DFT results

## rhombohedral BaLaNiRuO$_6$ (R3, no. 146)
r2SCAN results
formation energy: -2.3 eV per atom

## monoclinic CsGeBrCl$_2$ (Cm, no. 8)
r2SCAN+rVV10 results
formation energy: -1.5 eV per atom

## Na2NiOsO6 (P21/c)
r2SCAN+U results
formation energy: -1.4 eV per atom

## monoclinic Y$_2$CoAlO$_6$ (P2$_1$/c, no. 14)
PBE results
formation energy: -2.8 eV per atom

## K3P7S19 (P21)
r2SCAN+rVV10 results
formation energy: -0.5 eV per atom

## monoclinic CdVF$_4$ (P2$_1$/c, no. 14)
r2SCAN+U results
formation energy: -2.7 eV per atom

## monoclinic BeCoF$_5$ (C2/c, no. 15)
r2SCAN+U results
formation energy: -2.7 eV per atom

## trigonal Hg$_{11}$Te$_9$ (P3m1, no. 156)
r2SCAN results
formation energy: -0.2 eV per atom

## LuCr2Si2 (I4/mmm)
r2SCAN results
formation energy: -0.5 eV per atom

## trigonal La$_2$SeS$_2$ (P$\bar{3}$m1, no. 164)
r2SCAN results
formation energy: -2.5 eV per atom

## RbSb2O5F (I41md)
r2SCAN+rVV10 results
formation energy: -1.9 eV per atom

## cubic Hg$_3$Re$_2$O$_8$S$_2$ (I2$_1$3, no. 199)
HSE06 results
formation energy: -1.1 eV per atom